Computed values

At the GGA-PBEsol level, Sb4Se2STe3 in Cm, no. 8 shows an electronic DOS in a window of about ±0.4 eV centered on the Fermi energy of 0.316 states/eV per atom.

According to GGA-PBE, a (0001) film of Tl (about 14 Å thick, with Al for the outermost Tl) has an electronic DOS in a window of about ±0.2 eV centered on the Fermi energy of 0.480 states/eV per atom.

According to r²SCAN, the Cd4SSeTe2 (11-20) surface in R3m, no. 160 (6.6 Å slab) has a theoretical energy band gap of 1.88 eV.

At the GGA-PBE level, ZrTiN in Pmn2_1, no. 31 shows a softest optical mode frequency at q = 0 (negative if unstable) of 58.28 cm⁻¹.

Measurements on undoped GaAs (zincblende, F-43m) find a band gap of 1.43 eV. According to HSE, Al incorporated on the Ga sublattice in wurtzite GaAs in P6_3mc, no. 186 (1 of 24 replaced) has a theoretical largest energy gap near the Fermi level of 1.079 eV and a theoretical occupied-unoccupied gap of 1.079 eV.

According to EAM (force field), the (11-20) surface of CoCu in R-3m (7.4 Å film) has a surface energy γ of 1.99 J/m^2.

According to LDA, the In2CS (11-20) surface in P3m1, no. 156 (7.6 Å slab) has an ionization potential (IP) of 5.30 eV.

At the r²SCAN level, ullmannite-type NiSbSe (remark: doubtful: it includes the strain energy of another functional's geometry) shows a formation energy from the elements of -0.30 eV per atom.

According to GGA-PBE, WTe2MoO12 in P4/mmm, no. 123 (remark: doubtful: it includes the strain energy of another functional's geometry) has a formation energy from the elements of -1.19 eV per atom.

At the GGA-PBE level, N incorporated on the O sublattice (site 4 of 4) in BaSrTi2O6 in Amm2, no. 38 (with 8.33% nitrogen) shows a total magnetic moment per cell of 1 μ_B and a maximum spin magnetic moment on a single atom of 0.244 μ_B.

At the HSE06@PBE level, BiSi2NbO8 in I-4m2 shows a theoretical largest energy gap near the Fermi level of 2.478 eV and a theoretical occupied-unoccupied gap of 2.478 eV.

According to MACE-MPA-0 (machine-learned potential), NbMnGe4 in C2/m, no. 12 has a volume per atom of 15.9 Å³ per atom.

According to GGA-PBEsol, W2S5O in I4/mmm, no. 139 (remark: doubtful: the cell and its end members may not have kept one structure) has an E_mix (ref. WO3 and WS3, both Pm-3m) of 42.22 meV per atom.

According to GGA-PBEsol, the IrCoNiSi6 (100) surface in I4mm, no. 107 (3.8 Å slab) has a ⟨d_NN⟩ of 2.300 angstrom, a height difference between the highest and lowest nuclei in the film of 2.898 angstrom and a closest atom–atom distance of 2.257 angstrom.

At the r2SCAN+D3(BJ) level, a 2D sheet of In3Ga3Se5Te in Cm, no. 8 (number of layers: 1) (remark: doubtful) shows an ionization potential (IP) of 5.91 eV.

According to WC, the CuPt-ordered Al0.5Ga0.5As (11-20) surface (6.1 Å slab) (remark: doubtful: it includes the strain energy of another functional's geometry) has a surface energy γ of 0.81 J/m^2.